Calculated properties

r2SCAN + spin-orbit coupling run on tetragonal Au₂O₄Sr [No. 88] finished: intrinsic conductivity normalised by the relaxation time τ at 900 K = 0.00011 ×10¹⁸ per Ω m s
r2SCAN run on monoclinic As₃Be₂PSn₂ [No. 5] finished: average LO phonon energy = 33 meV
r2SCAN + spin-orbit coupling run on orthorhombic GeTe₄Ti [No. 36] (remark: The undoped crystal's own electrons and holes change the coefficient by 10 μV/K or more up to 10¹⁸ per cm³ at 300 K, up to 10¹⁹ at 600 K and up to 10²⁰ at 900 K, and the second set's often at heavier doping and lower temperature too. Those values hang on the gap, and on giving electrons and holes the same relaxation time. r2SCAN usually makes a gap too narrow. HSE06 gives these bands a gap of 0.61 eV) finished: intrinsic S_cc(300 K) = 248 uV/K, intrinsic S_cc(600 K) = 139 uV/K, intrinsic S_cc(900 K) = 92 uV/K
r2SCAN + spin-orbit coupling run on monoclinic Ba₂SiTe₄ [No. 11], free carriers (electrons) finished: thermopower S with 1e+18 carriers/cm³ at 600 K = -602 uV/K, thermopower S with 1e+19 carriers/cm³ at 600 K = -404 uV/K, thermopower S with 1e+20 carriers/cm³ at 600 K = -209 uV/K, thermopower S with 1e+21 carriers/cm³ at 600 K = -56 uV/K